amorphous In-Zn oxide (In:Zn = 1:5), O atom (bonded to 1 In and 3 Zn; 1.93 Å from the defect) at interstitial H (charge -1; as a hydroxyl; nearest metals Zn at 2.2 Å, Zn at 2.3 Å, Zn at 2.4 Å, Zn at 2.4 Å and Zn at 2.5 Å) / LAK on r2SCAN geometries (remark: such values missed their lab check; a learned potential made the glass; metals trap two of the electrons, and in HSE06 such forms are almost never as stable as charge +1; includes a lasting rearrangement of the glass) / ¹⁷O QCC (C_Q) 1.33 MHz
cubic AlGa7As8 (space group F-43m, cubic), Na on the Ga site (Na_Ga), ordered alloy, site 24g, 4 × As at ⟨d⟩ = 2.46 Å, μ_i = μ_i(elemental) for every species / rev-vdW-DF2 with HSE06 band edges (remark: a lower state may be missing; not checked against measurements) / E_form (E_F at midgap) 2.10 eV / stable charge state q at midgap E_F -2 e
O-deficient site (V_O) with added N close to the a-SiO2/a-InGaZnO4 interface, 3.1 angstroms inside the InGaZnO4 (amorphous) from interface 2 / r2SCAN (remark: one site in one model; a lower structure may be missing; the passivant doesn't stay bonded at the defect; includes a wider rearrangement of the stack; an unsure charge correction; its depth differs with its charge; not checked against measurements) / reaction energy for defect passivation using N2 molecules as source or sink of atoms, Fermi level at the middle of the amorphous InGaZnO4 band gap (exothermic negative) 1.34 eV / passivation energy relative to NH3 less 3/2 H2, E_F at midgap of amorphous InGaZnO4 (negative if exothermic) 2.33 eV
antipolar orthorhombic (Pbca) ZrO2 with Ba on 3.12% of the cation sites and W on 3.12% of the cation sites, stress-free, one quasi-random Zr30BaWO64 cell / r2SCAN+rVV10 (remark: not checked against measurements) / minimum pseudocubic lattice parameter 5.052 Å / length of the middle pseudocubic axis 5.103 Å / largest of the three pseudocubic cell lengths 5.274 Å
monoclinic ZrO2, Ni on the Zr site (Ni_Zr), charge +2, spin 1, about C1 symmetry, nucleus: Zr with 7 O at 2.03 to 2.38 Å, 2.38 Å from the atom with the most spin / DD-PBE0 on HSE06 geometries (remark: not checked against measurements; a lower, rearranged state exists) / C_Q(⁹¹Zr) -49.8 MHz
vapor-phase SiCl2 insertion into a bond of VOCl3 producing VO(SiCl3)Cl2 / PBE0-D3(BJ)//ωB97X-D3(BJ) (remark: the same calculation in ωB97M-V missed its lab check on activation energies; part of the path wasn't followed, so the barrier may be higher) / activation enthalpy ΔH‡ at 298 K relative to separated reactants (singlet pathway) -8.7 kJ/mol
protonolysis reaction MoHCl3(g) + H2(g) → MoH2Cl2(g) + HCl(g) / ωB97X-D3(BJ) / r(Mo–H) for the bond formed in the first product 1.67 Å / Mayer bond index for the Mo-H bond formed in the first product 0.98 / Hirshfeld charge q(Mo) in the first product 0.56 e / distance between the newly bonded H and Cl atoms in the second product 1.28 Å / Mayer bond order of the new H-Cl bond in the second product 0.99
diffusion of the interstitial H along the Σ5 (310)[001] symmetric tilt grain boundary in fluorite CoSi2 / RPBE (remark: not checked against measurements) / energy barrier to migration along [001] 0.74 eV / energy barrier to migration along [1-30] 0.99 eV / excess migration barrier over bulk for the easiest direction 0.52 eV / migration barrier in the easiest direction minus the bulk's, plus the segregation energy -0.18 eV
diffusion of the interstitial B along the Σ5 (310)[001] symmetric tilt grain boundary in fluorite NiSi2 / r2SCAN (remark: not checked against measurements) / energy barrier to migration along [001] 1.90 eV
reaction Ni(CH2CHCH2)2* → Ni(CH2CHCH2)* + CH2CHCH2* on Ni-terminated δ-Ni2Si(100) (axes b < a < c) precovered with 5.7 Cl per nm², surface cell area 1.05 nm² / r2SCAN+rVV10//rev-vdW-DF2 (remark: the same calculation in rev-vdW-DF2 missed its lab check on clean surfaces' barriers; the saddle has no imaginary mode on a rigid slab; close to its periodic image, so may depend on the cell's size; it binds differently on the clean surface) / coverage-induced shift of the transition-state energy from its clean-surface value, both relative to the gas phase 1.52 eV
gaseous Pt(CO)3(CNMe), name: tricarbonyl(methyl isocyanide)platinum / binary-encounter-Bethe (BEB) theory on G0W0 levels//ωB97X-D3(BJ) (remark: not checked against measurements) / total electron-impact ionization cross section at the peak 22.9 Å² / electron impact energy at maximum σ_ion 82 eV
amorphous InZnO_x (In/Zn = 2/1), O atom (bonded to 3 In; 3.37 Å from the defect) at an O vacancy (charge 0; the missing O was bonded to 3 In; nearest metals In at 1.7 Å, In at 2.3 Å, In at 2.5 Å, In at 3.0 Å and In at 3.2 Å) / r2SCAN (remark: such values missed their lab check; a learned potential made the glass; the structure isn't a minimum in HSE06) / ¹⁷O QCC (C_Q) 5.52 MHz / quadrupole asymmetry parameter η 0.55
In-N bond breaking by HCl(aq) in InN modeled as an In(OH)F(H2O)-NHIn(OH)2(H2O) cluster, 1 M pre-complexed etchant, +3 explicit H2O, new metal-ligand bond forms first / ωB97M-V/SMD//B3LYP-D4 (remark: this method missed its lab check; includes the metal's uptake of water; the metal may hold too few waters; forms with a further bridge, which can be much lower, were left out) / electronic energy of TS2 (In-N bond cleavage and H transfer) relative to the separated reactants -120.3 kJ/mol
amorphous Ga-Zn oxide (Ga:Zn = 1:2), O atom (bonded to 1 Ga and 2 Zn; 2.87 Å from the defect) at interstitial H (charge -1; as H on metal; nearest metals Zn at 1.7 Å, Ga at 1.8 Å, Ga at 2.7 Å, Zn at 2.8 Å and Zn at 3.0 Å) / r2SCAN (remark: such values missed their lab check; a learned potential made the glass; usually not the lowest form at this charge; includes a lasting rearrangement of the glass) / ¹⁷O QCC (C_Q) 4.22 MHz / quadrupole asymmetry parameter η 0.54
Ni(Me-amd)2 adsorbed on Ni/Si-terminated NiSi(111) precovered with 2.6 H per nm², 1.54 nm² cell, Me-amd: N,N'-dimethylacetamidinate / rev-vdW-DF2 / net atoms-in-molecules (AIM) charge of the adsorbate -1.34 e / adsorbate-induced work function change -1.51 eV / ω_max of the adsorbate (harmonic) 3066 cm-1
hydroxylated monoclinic HfO2(-111), with 2.3 terminal OH and 2.3 bridging OH per nm², reaction O-AlMeCl* + H2O → O-AlCl(OH)* + CH4 (co-reactant's ligand exchange; following O-H* + AlMe2Cl → O-AlMeCl* + CH4; the grafted Al is bonded to one O and one OH of the surface), 1.31 nm² cell / HSE06-D3(BJ)//r2SCAN+rVV10 (remark: not checked against measurements) / precursor-state adsorption energy before reaction (negative = bound) -1.36 eV / ΔE_rxn from the separated reactants to the separated products -1.31 eV / E_rxn at the most stable site found (separated products vs. separated reactants) -1.72 eV / E(adsorbed products) − E(separated reactants), before desorption -1.64 eV / E_des of the gaseous product 0.32 eV
the reaction CCHCHO* → CHCHC* + O* on Pt(111) / harmonic transition-state theory on RPBE//rev-vdW-DF2 / decadic logarithm of the forward rate coefficient in s⁻¹ at 200 °C -10.3 / decadic logarithm of the forward rate coefficient in s⁻¹ at 300 °C -6.2 / decadic logarithm of the forward rate coefficient in s⁻¹ at 400 °C -3.4 / log10 of the reverse reaction rate per site in s⁻¹ at unit coverages and 300 °C 3.5
interstitial O near the interface of amorphous Al2O3 on amorphous InGaZnO4, 0.9 Å into the amorphous Al2O3 from interface 2, bonded to 2 O at charge +2, bonded to 3 Al at charge -2 / TASK (remark: one site in one model; not converged with the cell's size; the same calculation in HSE06 missed its lab check) / thermodynamic transition level ε(0/-2) relative to the valence band maximum of amorphous InGaZnO4 1.08 eV
β-phase Si3N4(0001) with F and NH densities of 6.0 and 6.0 per nm², Cl atom (bonded to Al; accepting an H bond from N) of intact adsorbed AlMe2Cl, adsorbed at an areal density of 0.67/nm² / PBEsol ΔSCF on r2SCAN+rVV10 geometries (remark: not checked against measurements) / Cl 2p3/2 core-electron binding-energy shift relative to molecular dimethylaluminium chloride in the gas phase, Cl bound to Al -1.32 eV
hydrogen-passivated silicon (110) surface, neutral Ga atom on Si's site, 1.25 nm² supercell / r2SCAN+rVV10 (remark: this method missed its lab check) / segregation energy from the sixth atomic layer to the top atomic layer (negative if favourable) 0.41 eV / segregation energy from the sixth atomic layer to the second atomic layer (negative if favourable) 0.08 eV / segregation energy from the sixth atomic layer to the third atomic layer (negative if favourable) 0.03 eV / segregation energy from the sixth atomic layer to the fourth atomic layer (negative if favourable) 0.00 eV / segregation energy from the sixth atomic layer to the top atomic layer, with that site's H gone to the gas as ½ H2 (negative if favourable) -0.13 eV
2×1-reconstructed Si(001) surface with its top layer of Ge, otherwise clean, reaction SbH* → Sb* + H* (decomposition of an adsorbed fragment; the group's H moves to a surface Ge atom that is two bonds from its site) bridging the two atoms of one dimer (Ge and Ge), 2.36 nm² supercell / transition-state theory on rev-vdW-DF2//r2SCAN+rVV10 (remark: r2SCAN+rVV10 missed its lab check on barriers; a spin crossing wasn't calculated; the path was followed in a higher electronic state) / lg(k/s⁻¹) for passage through the transition state at 400 °C 7.8 / lg(k/s⁻¹) for passage through the transition state at 600 °C 9.0 / lg(k/s⁻¹) for passage through the transition state at 800 °C 9.7 / lg(k/s⁻¹) for passage through the transition state at 1000 °C 10.2
aqueous Si-H bond oxidation with AcOOH as the oxidant in the Si(GeH3)(SiH3)2-H cluster used to model SiGe, 3 additional explicit water molecules, 1 M etchant, single-step oxidation / r2SCAN-D4/SMD//B3LYP-D4 (remark: this method missed its lab check) / ΔG_TS relative to separated reactants, Si-O formation, H-O formation, Si-H scission, O-O scission and H transfer, 25 °C 95.3 kJ/mol
Ge-Si bond breaking by HF(aq) in SiGe modeled as a GeH2(SiH3)-SiH3 cluster, 4 additional explicit water molecules, 1 M etchant, direct pathway without adduct formation / r2SCAN-D4/SMD//B3LYP-D4 (remark: this method missed its lab check; the change with temperature is unreliable; ωB97M-V's barriers for Ge and SiGe are far above those from measured etch rates) / lg(k/s⁻¹) per bond from Eyring theory at 80 °C and c(etchant) = 1 mol/L -12.8
RhCl(CO)2 adsorbed on Al/Rh-terminated RhAl(110) precovered with 15.8 Rh per nm², 1.01 nm² cell / rev-vdW-DF2 (remark: the surface itself rearranges) / shortest Rh(adsorbate)–Rh(surface) bond length 2.58 Å / nearest-neighbour C_ads–Rh_surf distance 1.92 Å / nearest-neighbour Cl_ads–Rh_surf distance 2.37 Å / maximum Rh–C bond distance in the adsorbate 2.02 Å / length of the C–O bond in the adsorbed state 1.18 Å / length of the Rh–Cl bond in the adsorbed state 2.43 Å
As in the Mo Σ17 (530)[001] symmetric tilt GB (bcc), one impurity atom per 0.87 nm² / PBEsol (remark: only its sign in r2SCAN was checked against measurements) / Rice-Wang change in work of separation per solute atom, solute at its most stable site on either fracture surface (negative if embrittling) -2.29 eV
amorphous In-Ga-Zn oxide (In:Ga:Zn = 2:1:3), O atom (bonded to 1 In, 1 Ga and 2 Zn; 2.75 Å from the defect) at an O vacancy (charge +2; the missing O was bonded to 2 In and 1 Zn; nearest metals In at 2.3 Å, In at 2.5 Å, Zn at 2.8 Å, Ga at 2.9 Å and Ga at 3.0 Å) / HSE06 on r2SCAN geometries (remark: such values missed their lab check; a learned potential made the glass) / ¹⁷O QCC (C_Q) -4.54 MHz
amorphous GaZnO_x (Ga/Zn = 1/1), Zn atom (bonded to 4 O at 1.90 to 2.15 Å), melt-quench model no. 3, without defects / LAK on r2SCAN geometries (remark: such values missed their lab check; a learned potential made the glass) / ⁶⁷Zn NMR quadrupolar coupling parameter C_Q -29.0 MHz
the first intermediate in the aqueous cleavage of the Sn-N bond of SnF3-NHSn(OH)3 (a cluster model of the oxidised surface of a nitride of Sn) by H2O2 (keeping its O-O bond), 3 further explicit waters, etchant at 1 mol/L, a path on which the metal first binds the new group; at this point: with the bond whole and a new group other than water on the metal / B3LYP-D4/C-PCM / Sn–N(leaving group) distance 2.164 Å
reaction SiH2Cl2* → SiH2Cl* + Cl* on Si-terminated MnP-type RhSi(011) (axes b < a < c) precovered with 4.4 PF3 per nm², surface cell area 1.58 nm² / optB88-vdW//rev-vdW-DF2 (remark: not checked against measurements) / ΔE of reaction with adsorbates at infinite separation -0.34 eV
IrF6 on F-precovered Ir(211) (11.0 F/nm²), surface cell area 1.09 nm² / r2SCAN+rVV10//rev-vdW-DF2 (remark: the same calculation in rev-vdW-DF2 missed its lab check on clean surfaces; the layer rearranges into a higher form than its reference, and a lower one may exist; an adsorbed state may be short-lived; it binds differently on the clean surface) / weakening of adsorption relative to the clean surface (positive if weaker) 2.09 eV
AlN, H-Y pair (H_i–Y_Al), charge 0, spin 1/2, about Cs symmetry, nucleus: Al with 4 N at 1.85 to 1.93 Å and 1 H at 2.00 Å, 2.0 Å from the atom with the most spin, mean of 2 alike / PBEsol on HSE06 geometries (remark: this charge is never the stable one; the isotropic part lacks core polarization) / ²⁷Al Fermi contact coupling A_iso 0.39 MHz / ²⁷Al anisotropic hyperfine constant b (A∥ = a + 2b) 1.03 MHz
clean C54 TiSi2(001) surface, Cl atom (bonded to Mo) of intact adsorbed MoOCl4, adsorbed at an areal density of 0.64/nm² / PBEsol ΔSCF on r2SCAN+rVV10 geometries (remark: its lab check passed, but had no case like this; the thin slab distorts; the surface is metastable, as it has a lower form; partly dissociated, with a bond stretched by over 18%; at best metastable, as a reacted form is lower; a charge-transfer final state, so the main line may lie higher) / Cl 2p3/2 core-level binding energy relative to E_F (calibrated against one experimental peak) 197.18 eV